ordered Ge0.6Si0.4 (No. 44), Sn_Si (site 2 of 4), site fraction 1/20
functional: GFN1-xTB (tight binding)
calculated energy of the lowest unoccupied state relative to the highest occupied state: 0.084 eV